Formula, Symmetry, System, Method, Remark, Result
vanadium disilicide (VSi2), P6_222, "S_{i} migration, on the way S takes a site of Si and pushes that atom out, in the fastest direction, within the (001) plane, under 1 bar each of H2S and H2, as if the solution stayed dilute and no compound formed", r²SCAN+rVV10 + harmonic transition-state theory on rescaled r²SCAN geometries and vibrations, not checked against measurements; an unconverged hop may be higher; reaching this path from the most stable site may cost more, log10 permeability in atoms/(m·s) at 100 °C -62.6; log10 permeability in atoms/(m·s) at 400 °C -26.2; log10 permeability in atoms/(m·s) at 800 °C -9.2
zirconium diboride (ZrB2), P6/mmm, "Cl_{i} migration, in the fastest direction, along [001], under 1 bar each of HCl and H2, as if the solution stayed dilute and no compound formed", RPBE + harmonic transition-state theory on rescaled r²SCAN geometries and vibrations, not checked against measurements, log10 permeability in atoms/(m·s) at 100 °C -159.3; log10 permeability in atoms/(m·s) at 400 °C -80.6; log10 permeability in atoms/(m·s) at 800 °C -44.1
titanium diboride (TiB2), P6/mmm, "C_{i} migration, in the fastest direction, within the (001) plane, under 1 bar each of CH4 and H2, as if the solution stayed dilute and no compound formed", r²SCAN+rVV10 + harmonic transition-state theory on rescaled r²SCAN geometries and vibrations, "not checked against measurements; one hop wasn't confirmed by a DFT saddle, so a barrier may be higher; reaching this path from the most stable site may cost more", log10 permeability in atoms/(m·s) at 100 °C -70.5; log10 permeability in atoms/(m·s) at 400 °C -27.0; log10 permeability in atoms/(m·s) at 800 °C -6.6
molybdenum mononitride (MoN), Pnma, "O_{i} migration, at rest O takes a site of N and pushes that atom out, in the fastest direction, along [010], under 1 bar each of H2O and H2, as if the solution stayed dilute and no compound formed", r²SCAN + harmonic transition-state theory, "not checked against measurements; the defect's cell may have distorted, which slightly raises its energy; the lowest interstitial has a host atom off its site, which may take a high barrier to reach; in the undisturbed crystal it would dissolve less, bind to vacancies much more strongly and perhaps move faster; the small cell strains the saddle, raising its energy; one saddle of the network is mostly a move of host atoms, with an assumed prefactor; one hop wasn't confirmed by a DFT saddle, so a barrier may be higher; a lower path may have been missed; reaching this path from the most stable site may cost more", log10 permeability in atoms/(m·s) at 100 °C -57.5; log10 permeability in atoms/(m·s) at 400 °C -23.0; log10 permeability in atoms/(m·s) at 800 °C -6.8
pentatitanium trisilicide (Ti5Si3), P6_3/mcm, "Br_{i} migration, in the fastest direction, along [001], under 1 bar of Br2, as if the solution stayed dilute and no compound formed", r²SCAN+rVV10 + harmonic transition-state theory on rescaled r²SCAN geometries and vibrations, "not checked against measurements; one saddle of the network is mostly a move of host atoms, with an assumed prefactor", log10 permeability in atoms/(m·s) at 400 °C -1.8; log10 permeability in atoms/(m·s) at 800 °C 5.0
zirconium carbide (ZrC), Fm-3m, "F_{i} migration, at rest F takes a site of C and pushes that atom out, under 1 bar each of HF and H2, as if the solution stayed dilute and no compound formed", RPBE + harmonic transition-state theory on rescaled r²SCAN geometries and vibrations, not checked against measurements; reaching this path from the most stable site may cost more, log10 permeability in atoms/(m·s) at 100 °C -57.0; log10 permeability in atoms/(m·s) at 400 °C -23.6; log10 permeability in atoms/(m·s) at 800 °C -8.1
tungsten mononitride (WN), Pm-3m, "He_{i} migration, under 1 bar of He, as if the solution stayed dilute and no compound formed", RPBE + harmonic transition-state theory on rescaled r²SCAN geometries and vibrations, "not checked against measurements; one saddle of the network is mostly a move of host atoms, with an assumed prefactor; a lower path may have been missed", log10 permeability in atoms/(m·s) at 100 °C -72.8; log10 permeability in atoms/(m·s) at 400 °C -33.2; log10 permeability in atoms/(m·s) at 800 °C -14.8
trinickel silicide (Ni3Si), Pm-3m, "Ar_{i} migration, at rest Ar takes a site of Si and pushes that atom out, under 1 bar of Ar, as if the solution stayed dilute and no compound formed", r²SCAN + harmonic transition-state theory, "not checked against measurements; the lowest interstitial has a host atom off its site, which may take a high barrier to reach; in the undisturbed crystal it would dissolve less, bind to vacancies more strongly and perhaps move faster; the small cell strains the interstitial, raising its energy; the small cell strains the saddle, raising its energy; reaching this path from the most stable site may cost more", log10 permeability in atoms/(m·s) at 100 °C -154.5; log10 permeability in atoms/(m·s) at 400 °C -78.8; log10 permeability in atoms/(m·s) at 800 °C -43.7
molybdenum phosphide (MoP), P-6m2, "O_{i} migration, in the fastest direction, nearly isotropic, under 1 bar of O2, as if the solution stayed dilute and no compound formed", r²SCAN + harmonic transition-state theory, not checked against measurements, log10 permeability in atoms/(m·s) at 100 °C -17.1; log10 permeability in atoms/(m·s) at 400 °C -1.3; log10 permeability in atoms/(m·s) at 800 °C 6.1
ruthenium(IV) oxide (RuO2), P4_2/mnm, "Cl_{i} migration, at rest Cl takes a site of O and pushes that atom out, in the fastest direction, along [001], under 1 bar each of HCl and H2, as if the solution stayed dilute and no compound formed", r²SCAN+rVV10 + harmonic transition-state theory on rescaled r²SCAN geometries and vibrations, "not checked against measurements; run without spin, though r2SCAN would give the crystal moments; one saddle of the network is mostly a move of host atoms, with an assumed prefactor; an unconverged hop may be higher; reaching this path from the most stable site may cost more", log10 permeability in atoms/(m·s) at 100 °C -75.8; log10 permeability in atoms/(m·s) at 400 °C -34.5; log10 permeability in atoms/(m·s) at 800 °C -15.3
titanium nitride (TiN), Fm-3m, "P_{i} migration, at rest P takes a site of N and pushes that atom out, under 1 bar of P2, as if the solution stayed dilute and no compound formed", r²SCAN+rVV10 + harmonic transition-state theory on rescaled r²SCAN geometries and vibrations, "not checked against measurements; the small cell strains the interstitial, raising its energy; the small cell strains the saddle, raising its energy; a lower path may have been missed", log10 permeability in atoms/(m·s) at 100 °C -107.0; log10 permeability in atoms/(m·s) at 400 °C -51.3; log10 permeability in atoms/(m·s) at 800 °C -25.4
vanadium aluminum carbide (V2AlC), P6_3/mmc, "Cl_{i} migration, in the fastest direction, within the (001) plane, under 1 bar each of HCl and H2, as if the solution stayed dilute and no compound formed", r²SCAN+rVV10 + harmonic transition-state theory on rescaled r²SCAN geometries and vibrations, "not checked against measurements; one saddle of the network is mostly a move of host atoms, with an assumed prefactor", log10 permeability in atoms/(m·s) at 100 °C -63.5; log10 permeability in atoms/(m·s) at 400 °C -27.7; log10 permeability in atoms/(m·s) at 800 °C -11.0
zirconium disilicide (ZrSi2), Cmcm, "F_{i} migration, in the fastest direction, along [100], under 1 bar of F2, as if the solution stayed dilute and no compound formed", r²SCAN + harmonic transition-state theory, "not checked against measurements; beyond the dilute limit, so only a formal value", log10 permeability in atoms/(m·s) at 100 °C 21.9; log10 permeability in atoms/(m·s) at 400 °C 20.3; log10 permeability in atoms/(m·s) at 800 °C 19.6
divanadium nitride (V2N), P-31m, "C_{i} migration, on the way C takes a site of N and pushes that atom out, in the fastest direction, along [001], under 1 bar each of CH4 and H2, as if the solution stayed dilute and no compound formed", RPBE + harmonic transition-state theory on rescaled r²SCAN geometries and vibrations, "not checked against measurements; the lowest interstitial has a host atom off its site, which may take a high barrier to reach; in the undisturbed crystal it would dissolve less, bind to vacancies more strongly and perhaps move faster; one saddle of the network is mostly a move of host atoms, with an assumed prefactor; beyond the dilute limit, so only a formal value", log10 permeability in atoms/(m·s) at 800 °C 11.1
Ta, Im-3m, "S migration by the interstitial mechanism, under 1 bar of S2, as if the solution stayed dilute and no compound formed", r²SCAN + harmonic transition-state theory, "not checked against measurements; beyond the dilute limit, so only a formal value", log10 permeability in atoms/(m·s) at 100 °C 14.5; log10 permeability in atoms/(m·s) at 400 °C 15.7; log10 permeability in atoms/(m·s) at 800 °C 16.3
RuTi, Pm-3m, "Cl migration by the interstitial mechanism, under 1 bar each of HCl and H2, as if the solution stayed dilute and no compound formed", r²SCAN + harmonic transition-state theory, not checked against measurements, log10 permeability in atoms/(m·s) at 100 °C -81.8; log10 permeability in atoms/(m·s) at 400 °C -37.7; log10 permeability in atoms/(m·s) at 800 °C -17.2
palladium (Pd), Fm-3m, "He_{i} migration, under 1 bar of He, as if the solution stayed dilute and no compound formed", PBEsol + harmonic transition-state theory on rescaled r²SCAN geometries and vibrations, "not checked against measurements; run without spin, though r2SCAN would give the crystal moments; rough, as the barrier is comparable to kT", log10 permeability in atoms/(m·s) at 100 °C -37.4; log10 permeability in atoms/(m·s) at 400 °C -13.5; log10 permeability in atoms/(m·s) at 800 °C -2.4
nickel disilicide (NiSi2), Fm-3m, "O_{i} migration, under 1 bar of O2, as if the solution stayed dilute and no compound formed", r²SCAN+rVV10 + harmonic transition-state theory on rescaled r²SCAN geometries and vibrations, "not checked against measurements; beyond the dilute limit, so only a formal value", log10 permeability in atoms/(m·s) at 100 °C 20.0; log10 permeability in atoms/(m·s) at 400 °C 19.2; log10 permeability in atoms/(m·s) at 800 °C 18.9